When C5Si7 (space group Cm) is calculated with PET-OMat-S (machine-learned potential), the K_0 is 107 GPa. When SnSSe (space group Cm) is calculated with rVV10, the K_0 is 35 GPa.